Calculated properties

reaction Ru(PhEt)(chd)* → Ru(cyclo[CH2CHCHCHCHCH])(PhEt)* + H* on Ru(0001), PhEt: ethylbenzene, chd: 1,3-cyclohexadiene | rev-vdW-DF2 | length of the breaking C-H bond in the transition state 1.53 Å | absolute value of the transition-state imaginary frequency, frozen slab 819 cm-1 | q_ads(TS), net Bader charge 0.19 e | zero-point energy contribution to the forward activation barrier -0.10 eV